When Co2FeRuS5 (space group C2/m, No. 12) is calculated with r²SCAN+rVV10, the largest atomic moment is 3.42 μB, the magnetisation is 0.04 T, the size of the spin polarisation at Fermi level is 75 % and the lead of parallel spins over the best other order is -41 meV per magnetic atom.
We ran r2SCAN on Cu2VO5 (space group P-1) and found that its formation energy is -1.45 eV per atom.
When Ge2Sb4Te3 (space group P-3m1, No. 164) is calculated with r²SCAN+D4, the formation energy is -0.02 eV per atom.
In the lab, NaSbO3 (R-3) shows a density of 4.82 g/cm³ (brizziite, specific gravity). When ilmenite NaSbO3 (space group R-3, No. 148) is calculated with LAK, the density is 4.93 g/cm³.
When Rh6BeAl5 (space group P4/mmm, No. 123) is calculated with the RPA on formation and cohesion (on r²SCAN's orbitals), the formation energy by the RPA is -1.05 eV per atom and the cohesive energy by the RPA is 5.48 eV per atom.
We ran r²SCAN+rVV10 on C3HBN (space group P-3m1, No. 164) and found that its bulk modulus is 137 GPa.
We ran r2SCAN on Hf3GeC2 (space group Cmcm, No. 63) and found that its volume is 14.7 Å³ per atom.
When Al2B3O7(OH) (space group Fmm2, No. 42) is calculated with r2SCAN, the computed band gap is 6.81 eV.
We ran r2SCAN on B5C2 (space group P2_1/c, No. 14) and found that its bulk modulus is 266 GPa.
When Ba3LuSnTaO9 (space group P3m1, No. 156) is calculated with HSE06, the magnetic moment is 0.00 μB per atom.
When RhSiSe3Cl (space group C2/m, No. 12) is calculated with r²SCAN+rVV10, the volume is 24.1 Å³ per atom.
We ran r2SCAN on CoAl2Si (space group I4/mmm, No. 139) and found that its volume is 13.5 Å³ per atom.